[AM05] purple plague (AuAl₂) [Fm-3m, cubic], aluminum-site arsenic (As_Al), substitution level 1/16: DOS within ~0.4 eV of EF = 0.285 states/eV per atom